Formula & Functional & Remark & Work of separation W$_{sep}$ [J/m²] \\
\hline
Bi$_{3}$Se$_{4}$(0001) deposited on XeF$_{2}$(110) & r²SCAN+rVV10 & this method failed a lab check: work of separation & 0.17 \\